PET-MAD-S 1.6 (machine-learned potential) run on CsRbAl2S4 [C2] finished: bulk modulus K = 17 GPa
PET-MAD-S 1.6 (machine-learned potential) run on trigonal KBiF6 [P312] finished: bulk modulus K = 12 GPa
PET-OMat-S (machine-learned potential) run on InAlO3 [R-3] finished: bulk modulus K = 183 GPa
HSE12s run on trigonal Pt3Ag2Cu [P-3m1] finished: bulk modulus K = 178 GPa
BEEF-vdW run on tetragonal MoPt3Al2 [P4/mmm] finished: bulk modulus K = 204 GPa
PBEsol run on tetragonal Sc2N [I4_1/amd] finished: bulk modulus K = 119 GPa
PBEsol run on orthorhombic KZrF5 [Immm] finished: bulk modulus K = 28 GPa
rigid-ion Morse (force field) run on MgZn3Ge2O8 [R-3m] finished: bulk modulus K = 180 GPa
PBEsol run on Ir4CuAl3 [P4/mmm] finished: bulk modulus K = 250 GPa
SevenNet-0 (machine-learned potential) run on tetragonal BaSr3Cu2O4Se2 [I4mm] finished: bulk modulus K = 66 GPa
PET-MAD-S 1.6 (machine-learned potential) run on TiAgCu4 [F-43m] finished: bulk modulus K = 132 GPa
PET-OMat-S (machine-learned potential) run on tetragonal Pt5AlSi [P4/mmm] finished: bulk modulus K = 205 GPa
SevenNet-0 (machine-learned potential) run on In4BSb5 [R3m] finished: bulk modulus K = 36 GPa
PBEsol run on triclinic Ru3As10P2 [P-1] finished: bulk modulus K = 127 GPa
PET-OMat-S+D3(BJ) (machine-learned potential) run on trigonal MgZn7S5Se3 [P3m1] finished: bulk modulus K = 68 GPa
PBEsol run on cubic Ru4HfSi3 [Im-3m] finished: bulk modulus K = 261 GPa